Computed values

According to RPBE//rev-vdW-DF2, Ru(C2H5)* + O* -> Ru(C2H4)* + OH* on Ru (0001) has a barrier height from the separately adsorbed reactants of 1.14 eV.
According to optB88-vdW//rev-vdW-DF2, the reaction Mo(CH2CHCH2)Cp(CO)2* + O* → Mo(CH2CHCH2)(CO)2* + cyclo[CH(O)CHCHCHCH]* on Mo(110) (remark: the same calculation in rev-vdW-DF2 missed its lab check; the saddle is only one stage's, and another may be higher; DFT didn't follow the whole path) has a barrier height from the separately adsorbed reactants of 3.39 eV.